Q: What does DFT-PBEsol give for MgRuO3 (P6322)?
A: The elastic tensor component C33 is 480.6 GPa, the elastic tensor component C44 is 54.22 GPa, the frequency of the highest optical mode at Γ in the computed cell is 674.0 cm⁻¹, the Poisson's ratio νH in the Hill approximation is 0.286, the aggregate compressional wave velocity VP is 6.479 km/s and the transverse acoustic velocity vT in polycrystalline form is 3.547 km/s.